Simulation summary

r2SCAN+rVV10 predicts that the (11-20) surface plane of MnSc2MgO6 (R-3) (5.3 Å thin film) has a magnetic moment per atom of 0.30 μ_B/atom. LDA gives GaRu4 (I4/m) a density of states within about 0.4 eV of the Fermi energy of 1.197 states/eV per atom. HSE03 predicts that the (010) surface plane of MnAg3F7 (Cm) (10.6 Å thin film) (remark: doubtful: this k-mesh is coarse for a metal) has an EA of 4.79 eV. As measured, bulk TeI (β, C2/m) has a band gap of 0.78 eV (single crystal, thermal gap from conductivity, electrical conductivity vs temperature). rVV10 predicts that a 2D slab of beta-TeI (1L) has a computed bandgap energy of 0.89 eV. MACE-MPA-0 (machine-learned potential) predicts that Si substituting for P (3-fold site) in CsCdInP2 (C2/m) (1 in 12) has a substitutional energy of 1.33 eV. HSE gives Ga2Ti5ZrC2 (Amm2) a density of states within about 0.4 eV of the Fermi energy of 0.461 states/eV per atom and an E_mix (ref. Ti3GaC and Zr3GaC, both Cmcm) of 16.18 meV per atom. HSE gives the (110) surface plane of Zr2HfCN2 (I4/mmm) (9.1 Å thin film) (remark: doubtful: it includes the strain energy of another functional's geometry) a γ_surf of 1.59 J/m^2. GGA-PBEsol gives Nb3Ge2 (P4/mbm) a density of states within about 0.2 eV of the Fermi energy of 0.625 states/eV per atom, a polycrystalline shear modulus in the Voigt-Reuss-Hill approximation of 96.54 GPa, an E_Hill of 248.0 GPa, a single-crystal elastic constant C11 of 296.0 GPa, a single-crystal elastic constant C12 of 160.1 GPa and a single-crystal elastic constant C13 of 135.3 GPa.